First-principles data

According to GGA-PBEsol, Fe6InGa3Al2 (Cm) has a DOS near EF (about ±0.4 eV) of 1.047 states/eV per atom, a spin polarisation near the Fermi level of -63.86 % and a highest spin moment of any atom of 1.795 μB.
According to HSE, silver indium selenide (R3m, no. 160) has a DOS near EF (about ±0.4 eV) of 0.081 states/eV per atom.
According to HISS, NbCo6Al5 (Cmmm, no. 65) has a DOS near EF (about ±0.4 eV) of 0.380 states/eV per atom, a spin polarisation near the Fermi level of -39.03 % and a highest spin moment of any atom of 1.584 μB.
At the N12 level, Cu2SnBi (P-6m2, no. 187) shows a DOS near EF (about ±0.4 eV) of 0.367 states/eV per atom.
At the EV93 level, NiCo5Ge3 (P63/mcm, no. 193) shows a DOS near EF (about ±0.4 eV) of 1.040 states/eV per atom, a spin polarisation near the Fermi level of -22.82 % and a highest spin moment of any atom of 0.817 μB.
At the r²SCAN level, Hf2IrPtCu2Al2 (P4mm) shows a DOS near EF (about ±0.4 eV) of 0.321 states/eV per atom and an energy difference ΔE with respect to the P-4m2 ordered configuration of 94.25 meV atom⁻¹.
According to GGA-PBEsol, ZrVN2 (P3m1) (-1% biaxial strain in the (0001) plane) has a DOS near EF (about ±0.4 eV) of 0.605 states/eV per atom, an E(ε) − E(0) of 3.378 meV atom⁻¹ and an average in-plane normal stress (+ tensile, − compressive) of -4.874 GPa.
At the DFT-LDA level, Mn2Pt10AsP (I4/mmm) (no spin) shows a DOS near EF (about ±0.4 eV) of 1.466 states/eV per atom.
According to r²SCAN, La2ScTe (Cmme, no. 67) has a DOS near EF (about ±0.4 eV) of 1.192 states/eV per atom.
According to r²SCAN, Sr4In2Ag6Sn3Ge5 (Fmm2) has a DOS near EF (about ±0.4 eV) of 0.259 states/eV per atom.
At the r²SCAN level, ScTi5N6 (C2/m, no. 12) (at 8 GPa) shows a DOS near EF (about ±0.4 eV) of 0.365 states/eV per atom.
According to DFT-LDA, Ti4ZnRh (P4/nmm, no. 129) has a DOS near EF (about ±0.4 eV) of 0.769 states/eV per atom.